Calculated properties

| compound | system | theory | remark | result |
|---|---|---|---|---|
| gaseous CFCl | name: chlorofluoromethylene | PBE0-D3(BJ)//ωB97X-D3(BJ) | this method's mean absolute error is over its lab check's limit | adiabatic electron affinity 1.15 eV |
| Al2O3 | recoiling Al atom, corundum structure, bonded to 6 O, 190-atom cell at 0 K, kicked about 3° off the line of one of its bonds, towards that neighbour, 3° from pointing at a bonded neighbour, 115° from the c axis, on a line that passes 0.1 Å from the O atom 1.9 Å ahead, one trajectory after a recoil of 39.1 eV | r2SCAN molecular dynamics | - | distance between the recoiling atom and its original site 35.59 fs into the recoil 0.78 angstrom; distance between the recoiling atom and its original site 55.88 fs into the recoil 0.22 angstrom; distance between the recoiling atom and its original site 82.46 fs into the recoil 0.25 angstrom; distance between the recoiling atom and its original site 123.1 fs into the recoil 0.05 angstrom; distance between the recoiling atom and its original site 182.82 fs into the recoil 0.14 angstrom |
| In-Ga-O in the amorphous phase (In:Ga at. ratio 3:1) | O atom (bonded to 4 In; 2.64 Å from the defect) at interstitial H (charge -1; as H on metal; nearest metals In at 1.9 Å, In at 2.0 Å, In at 3.2 Å, In at 3.4 Å and In at 3.5 Å) | r²SCAN | not checked against measurements; a learned potential made the glass; usually not the lowest form at this charge; without the cell's charged background, about 0.2 eV higher per unit of positive charge; with the core hole its sign may differ | initial-state contribution to the O 1s binding energy shift from the average over O atoms in the defect-free film -0.01 eV; initial-state chemical shift of the O 1s XPS binding energy from the same atom's defect-free value -0.18 eV |
| In-Ga-O in the amorphous phase (In:Ga at. ratio 1:1) | Ga atom (bonded to 4 O; 3.24 Å from the defect) at interstitial H (charge -1; as H on metal; nearest metals In at 1.7 Å, In at 2.0 Å, Ga at 3.2 Å, Ga at 3.5 Å and In at 3.5 Å) | HSE06 on r2SCAN geometries | such values missed their lab check; a learned potential made the glass; usually not the lowest form at this charge; includes a lasting rearrangement of the glass | NQCC C_Q for Ga-71 -9.9 MHz |
| H2O adsorbed on bare wurtzite ZnO(10-10) | coverage 0.75 per nm², intact | HSE06-D3//r2SCAN+rVV10 | - | adsorption energy, defined as E(adsorbate/surface) − E(surface) − E(free adsorbate) -1.19 eV |
| amorphous HfO2 | reaction Hf-O + H2 → Hf-H + H-O of one molecule with one Hf-O bond, at one 2.2 Å bond picked as typical, with the attacked Hf bonded to 8 O, and the leaving O to 3 Hf at angles of 103° and 144° to the bond | transition-state theory on r2SCAN+rVV10 | not checked against measurements; a learned potential made the glass; other bonds change too; may be several orders of magnitude too high; the search is unsure in glasses with a metal; includes the molecule's move from another atom, where it may react more easily; rough, as the saddle's unstable mode wasn't resolved; the attacked bond doesn't fully break; a higher saddle may lie on the way; no tunnelling or back reaction | log₁₀ k (k in s⁻¹, from the reactant complex, 25 °C) -26.3 |
| an extra Li atom in amorphous Nb2O5 | charge +1, mean over cells | r²SCAN | a learned potential made the glass | Bader charge of Li at the migration saddle point 0.91 e; M_tot (migration transition state) 0 Bohr magnetons; closest-atom distance from Li in the transition-state configuration for migration 1.88 angstrom; elastic strain energy of the glass network at the migration transition state 0.68 eV |
| hydroxylated monoclinic ZrO2(-111), with 2.3 terminal OH, 2.3 bridging OH and 2.3 H2O per nm² | reaction O-H* + GaMe3 → O-GaMe2* + CH4 (first ligand exchange), 1.33 nm² cell | HSE06-D3(BJ)//r2SCAN+rVV10 | r2SCAN+rVV10 missed its lab check on barriers; other bonds change too | forward reaction barrier from the adsorbed state 0.76 eV; overall energy barrier including desorption (largest rise from any state to a later one) 0.76 eV |
| wurtzite Al0.67Sc0.33N with Zn on 8.33% of the cation sites and O on 8.33% of the anion sites | stress-free, one quasi-random Al28Sc16Zn4N44O4 cell | GGA-PBEsol | the same calculation in r2SCAN+rVV10 missed its lab check | ε_∞,⊥ 5.42; high-frequency dielectric constant parallel to the c axis 5.77 |
| H interstitial near the Si(111) interface with SiO2 | 0.1 Å from interface 2 in a-SiO2, bonded to 2 Si for q = +1 and to 1 Si for q = -1 | HISS | one site in one model; shallow levels aren't counted | preferred charge state for a Fermi level at the Si valence-band edge 1 e; stable charge state with the Fermi level at the conduction band minimum of Si -1 e |
| second reaction intermediate (IM2) in the aqueous-phase Ge–O scission of the GeO2 model cluster GeF3-OGe(OH)3 by H3PO4 | 3 further explicit waters, etchant at 1 mol/L, associative path; at this point: adduct | ωB97M-V/SMD//B3LYP-D4 | - | Wiberg bond order (WBO) of the germanium–oxygen bond to the leaving group 0.64; IAO atomic charge at the Ge centre 1.82 e; charge of the departing O atom in the intrinsic atomic orbital basis -0.94 e |
| clean 2×1-reconstructed Si(001) surface | band of the antisymmetric Si-H stretch of SiH2 bonded to two Si (one mode per cell) at the reacting site after the step SiH2(g) → SiH2* (at the two atoms of one dimer (bare Si and bare Si)), in-plane cell area of 2.4 nm² | rev-vdW-DF2 | the product may have lower forms | harmonic frequency ω 2152 cm^-1 |